When the (110) surface plane of Gd3ScO (Pm-3m) (a half-occupied layer of GdScO termination above 2 Gd) is calculated with r2SCAN meta-GGA, the work function is 3.09 eV.
We ran r2SCAN meta-GGA on the (011) surface plane of Ba2SrPt (Pnna) (Ba termination above Ba and Pt) and found that its work function is 2.28 eV.
We ran r2SCAN meta-GGA on the (101) surface of La2Co3NiP4 (P-4m2) (ending in 0.5 La (out of 2 La) over NiP) and found that its work function is 3.67 eV.
We ran r2SCAN meta-GGA on the (0001) surface plane of Ba3Sc2HfO9 (P-3m1) (BaO3 termination above Hf) and found that its work function is 4.99 eV.